First-principles data

Interstitial Al in B4C (Cm) was studied in HSE06 (remark: a lower state may be missing; the host's gap may be too narrow; this method missed its lab check), where its transition level ε(3+/+) measured from the VBM equals 1.64 eV, its transition level ε(3+/+) measured down from the CBM equals 2.15 eV, its transition level ε(+/−) measured from the VBM equals 2.55 eV, its transition level ε(+/−) measured down from the CBM equals 1.25 eV, its transition level ε(−/2−) measured from the VBM equals 3.32 eV and its transition level ε(−/2−) measured down from the CBM equals 0.48 eV. The reaction O-H* + Mo(NtBu)2(NMe2)2 → O-Mo(NtBu)2(NMe2)* + HNMe2 (Mo(NtBu)2(NMe2)2 = bis(tert-butylimido)bis(dimethylamido)molybdenum) at a full inhibitor layer of butylphosphonic acid (bound by BuPO3H2 + OH* → PC4H10O3* + H2O; 3.4 per nm²), less one molecule per cell, on a-SiO2 (4.1 OH/nm²) (supercell area 1.45 nm², p_gas = 10 Pa) was studied in transition-state theory on ωB97M-V//r2SCAN+rVV10 (remark: not checked against measurements; a lower path may exist; one patch of a glass that a learned potential made; the slab has a lower form; with estimated vibrations), where its log10(k/s⁻¹) from the adsorbed state at 250 °C equals 1.4. The reaction Hthd → thd* + H* (by O-H scission; Hthd = 2,2,6,6-tetramethyl-3,5-heptanedione (enol)) on pristine Ru(0001) (1.57 nm² of surface per supercell) was studied in r2SCAN+rVV10 (remark: this method missed its lab check on barriers), where its activation barrier from the adsorbed state equals 0.77 eV and its transition-state energy referenced to the reactants at infinite separation equals -1.69 eV. Vacancy-mediated migration of platinum in WSi2 (I4/mmm, No. 139) (W sublattice, paired with V_W, rich limits at the elemental references or the onset of spontaneous vacancy formation, other compounds not considered) was studied in optB86b-vdW on r2SCAN geometries (remark: the same calculation in r2SCAN missed its lab check; may not be converged with the cell's size; an upper bound; diffusion in real samples may be far faster), where its activation energy of diffusion with equilibrium vacancies, W-rich equals 8.81 eV and its activation energy of diffusion with equilibrium vacancies, Si-rich equals 7.89 eV. A molybdenum antisite on the aluminum site (Mo_Al) in Al5Mo (R-3c, No. 167) (multiplicity-18 lattice site with local symmetry .2) was studied in r2SCAN + dilute-defect thermodynamics (remark: not checked against measurements), where its E_f^eff (300 °C, stoichiometric) equals 2.43 eV, its apparent activation energy of defect formation at 300 °C for a 0.2 at.% Al excess equals 3.36 eV and its apparent activation energy of defect formation at 300 °C for a 0.2 at.% Mo excess equals 0.04 eV. Within r2SCAN, C on O's site next to F on O's site in β-Ga2O3 (C2/m) (charge +1, on the O site with 3 Ga at 1.84 to 1.94 Å, atom: F with 3 Ga at 1.91 to 2.26 Å, part of the defect) is found to have a ground-state Bader charge of F of -0.79 e. Within RPBE, oxygen vacancy (V_O) close to the interface between amorphous SiO2 and amorphous InGaZnO4 (1.6 Å into the amorphous SiO2 from interface 1, total charge 0, reaction: the O vacancy + H2 → 2 H on its cations) (remark: one path at one site in one model; the bonds that change differ from those named; may include a change elsewhere in the stack; not checked against measurements) is found to have a forward activation energy of 2.09 eV, an E_TS − E_FS of 1.71 eV and an energy change of the reaction (products minus reactants) of 0.38 eV. a pair of neutral V and Pb atoms in vacuum (lowest electronic state found, unrestricted calculation) was studied in scalar-relativistic r2SCAN, where its number of spin-up minus spin-down electrons with the atoms 0.3 Å apart equals 1, its number of spin-up minus spin-down electrons with the atoms 0.35 Å apart equals 1, its number of spin-up minus spin-down electrons with the atoms 0.4 Å apart equals 1, its number of spin-up minus spin-down electrons with the atoms 0.45 Å apart equals 1, its number of spin-up minus spin-down electrons with the atoms 0.5 Å apart equals 1 and its number of spin-up minus spin-down electrons with the atoms 0.6 Å apart equals 1. Within harmonic transition-state theory on optB88-vdW//rev-vdW-DF2, the decomposition SiHCl3* → SiHCl2* + Cl* over Si-terminated IrSi(011), indexed with b < a < c (remark: the same calculation in rev-vdW-DF2 missed its lab check on barriers; the path may rise further; only an estimate, as no saddle converged) is found to have a log10 of the forward rate coefficient in s⁻¹ at 200 °C of 10.4, a log10 of the forward rate coefficient in s⁻¹ at 300 °C of 10.7, a log10 of the forward rate coefficient in s⁻¹ at 400 °C of 10.9, a log10(k_rev/s⁻¹) at 300 °C, per site at unit coverages of -2.6 and a reactive sticking coefficient at 300 °C (log10) of -0.8. A C atom (bonded to 2 F and C; one of 2 alike) of gaseous tetrafluoroethylene (C2F4) (one molecule in free space) was studied in r2SCAN+rVV10, where its bond length d(C-F) equals 1.32 Å and its carbon–carbon bond length equals 1.32 Å. Within ωB97M-V//ωB97X-D3(BJ), the gas-phase dissociation Si(OH)2(OMe) → Si(OH)2 + OCH3 (remark: not checked against measurements) is found to have a dissociation energy at 0 K of 2.62 eV. Within r2SCAN, h-BN-like Al0.83Sc0.17N with 4.17% Gd substitution on the cation sublattice, layers constrained to be planar (zero pressure, one Al38Sc8Gd2N48 SQS) (remark: not checked against measurements) is found to have an E − E_wz of 183.3 meV per formula unit. Within HISS, an osmium-on-zirconium substitution (Os_Zr) in monoclinic ZrO2 (P21/c, No. 14) (total spin moment of 1 μB in the -3 charge state and 0 μB in the -4 charge state, with a metastable structure in the -4 charge state) (remark: one charge is never the lowest (negative U); it has rearranged away from the named sites; such barriers missed their lab check, and real ones can be far lower) is found to have an E_b,n (classical, CC diagram, q = -3 before capture) of 0.15 eV and a Marcus barrier for electron capture in charge state -3 of 0.16 eV. Within CCSD(T)//ωB97X-D3(BJ), the PtI2 + I⁺ + 2e⁻ channel in the electron ionization of gas-phase PtI3 (remark: not checked against measurements; includes a large, rough spin-orbit shift) is found to have a thermochemical threshold at 0 K of 11.55 eV. the reaction Ir(CH2CHCH2)(CO)3* + O* → Ir(CH2CHCH2)(CO)2* + CO2* on Ir(111) was studied in RPBE//rev-vdW-DF2 (remark: a bond is so stretched that an adsorbate may be little more than its pieces; a ligand is bound by another atom than usual; a lower path, on which other bonds change too, may exist; only an estimate, as no saddle converged; further bonds break past the saddle), where its E_act vs. separately adsorbed reactants equals 1.12 eV. Within r2SCAN+rVV10, Hf(OiPr)4 adsorbed on TiN(111), with a full layer of NH in the places of the next N (coverage 0.68 per nm², intact) (remark: an idealized termination) is found to have a shortest bond length between an Hf atom of the adsorbate and an N atom of the surface of 2.36 Å, a d_min(H···O) for N-H···O hydrogen bonds donated by the surface of 1.76 Å and a largest change in hafnium-oxygen bond length on adsorption of 0.136 Å. cleavage of hydrogen from surface-bound AlHCl, with AlCl and H both staying adsorbed, on Al3Ta(110) terminated by aluminum was studied in harmonic transition-state theory on r2SCAN+rVV10//rev-vdW-DF2 (remark: the same calculation in rev-vdW-DF2 missed its lab check on barriers), where its log10 of the forward rate coefficient in s⁻¹ at 200 °C equals 5.5, its log10 of the forward rate coefficient in s⁻¹ at 300 °C equals 6.9 and its log10 of the forward rate coefficient in s⁻¹ at 400 °C equals 7.9. gaseous SiH2Et (name: ethyldihydridosilicon) was studied in binary-encounter-Bethe (BEB) theory on Hartree-Fock orbitals with an ωB97M-V threshold (remark: not checked against measurements), where its maximum total electron-impact ionization cross section equals 9.81 Å² and its incident electron energy at maximum ionization cross section equals 66 eV. the gas-phase dissociation Si(vinyl)F3 → SiF3 + C2H3 was studied in B2GP-PLYP-D3(BJ)//ωB97X-D3(BJ) (remark: not checked against measurements), where its dissociation energy at 0 K equals 4.59 eV. Within ωB97X-D3(BJ), gaseous HfCl4(C2H4)⁻ (doublet, anion of: tetrachloro(ethylene)hafnium) is found to have a zero-point vibrational energy (ZPVE) of 1.541 eV. A vacancy of Si next to interstitial F in zinc-blende SiGe (F-43m) (an ordered alloy, net spin 0 μB at charge +1 and 1 μB at charge 0) was studied in r2SCAN (remark: the same atoms are lower as another defect; such values missed their lab check), where its reorganization energy in charge state +1, from the optimized geometry of charge state 0 equals 0.12 eV, its Huang-Rhys parameter for charge state +1, from the relaxed geometry of charge state 0 equals 11, its effective vibrational energy ħΩ of the charge +1 state along the +1/0 configuration coordinate equals 12 meV, its reorganization energy in charge state 0, from the optimized geometry of charge state +1 equals 0.11 eV, its Huang-Rhys parameter for charge state 0, from the relaxed geometry of charge state +1 equals 9.3 and its effective vibrational energy ħΩ of the charge 0 state along the +1/0 configuration coordinate equals 11 meV. Within ωB97M-V/SMD//B3LYP-D4, the aqueous cleavage of the P-O bond of PO(OH)2-OSi(OH)3 (a cluster model of phosphosilicate glass) by water (helped by H3PO4) (microsolvated by 3 extra waters, 1 mol/L etchant, associative route, not the most favorable path found) (remark: this method missed its lab check) is found to have an overall free-energy barrier ΔG‡ (25 °C, largest climb from the reactants or any earlier minimum) of 102.5 kJ/mol. Within PBEsol, rutile TiO2 with 1 Ti replaced by Er and 1 O by F in a supercell of 8 formula units (lowest-energy configuration found, relaxed at zero stress, space group Cm, ideal rutile axes a ≤ b, single domain, clamped, 0 K) (remark: the same calculation in r2SCAN+rVV10 missed its lab check; undoped rutile TiO2 comes out much too soft) is found to have a relative permittivity ε_r in the b direction from the D–E chord between ±1 MV/cm of 74.5, an induced polarization ΔP_b at 1 MV/cm (E ∥ b, polarity with the weaker response) of 6.40 μC/cm², an energy-storage density W at E = 1 MV/cm (E ∥ b, stiffer polarity) of 3.15 J/cm³, a b-axis polarization induced by a 1 MV/cm field of the softer polarity of 6.61 μC/cm² and a volumetric capacitive energy density at 1 MV cm⁻¹ along b, for the field sign giving the larger induced polarization of 3.29 J/cm³. Sc3TlB (Pm-3m, No. 221) (r2SCAN-relaxed structure) was studied in r2SCAN with spin–orbit coupling + Boltzmann transport with a constant mean free path (remark: the same calculation in r2SCAN missed its lab check), where its apparent carrier concentration from the magnitude of the mean Hall coefficient at 295 K equals 1.14 ×10²² cm⁻³ and its ratio of Hall mobility to mean free path (in nm) at 295 K equals 2.76 cm2/V·s.